Compound & Space group & Case & Method & Density of states N(E) averaged over approximately E$_F$ ± 0.4 eV [states/eV per atom] \\
\hline
AlAu$_3$Ba$_4$ & Pmm2, #25 & V$_{\mathrm{Ba}}^{0}$ (site 3 of 4), periodic cell with 32 atoms & r2SCAN+SOC & 0.723 \\